First-principles data

Within PBEsol, Hf₂Cr (C2/m, #12) is found to have a Cr-site bond length averaged over the 8 nearest neighbours of 2.745 angstrom.